Calculated properties

formula	space group	system	theory	remark	result
cubic Cu	Fm-3m, No. 225	pair of substitutional silver (replacing copper) and interstitial boron atoms, separated by 4.07 Å, 1 host atom adjacent to both, 6 Cu around B, 108-site supercell	PBEsol on rescaled r2SCAN geometries	not checked against measurements; the lone B has another site of nearly the same energy	binding energy Eb (positive values indicate an attractive interaction) 0.003 eV
Mo	Im-3m	Ru-F pair (Ru on Mo's site and F off-centre on a vacant Mo site), 108-site supercell	RPBE on rescaled r2SCAN geometries	the same calculation in r2SCAN missed its lab check on indium's pairs in Cu and Ag; may include binding to the vacancy beside F	binding energy (most stable structure identified, positive for attraction and negative for repulsion) 0.372 eV
hexagonal Ru	P63/mmc, No. 194	pair of substitutional copper (replacing ruthenium) and interstitial hydrogen atoms, 96-site supercell, pair separation 3.56 Å, 2 common host neighbors, H coordinated by 6 Ru	r2SCAN meta-GGA	not checked against measurements	binding energy Eb (positive values indicate an attractive interaction) -0.005 eV